{"compound": "Fe₂CoPd(110) surface", "space_group": "P4/mmm", "system": "3.8 Å thick film", "method": "revPBE", "density of electronic states g(E) within roughly 0.2 eV on either side of the Fermi level [states/eV per atom]": 0.866, "maximum atom-resolved spin moment [Bohr magnetons]": 2.972}